First-principles data

* AlN (space group P63mc), WZ, [10-10] tension, other σij = 0: DFT (PBEsol) tensile Cauchy stress σ at a strain of 1% 3.16 GPa, tensile Cauchy stress σ at a strain of 2.5% 7.88 GPa, tensile Cauchy stress σ at a strain of 5% 15.6 GPa, tensile Cauchy stress σ at a strain of 7.5% 22.7 GPa, tensile Cauchy stress σ at a strain of 10% 29.2 GPa, tensile Cauchy stress σ at a strain of 12.5% 34.8 GPa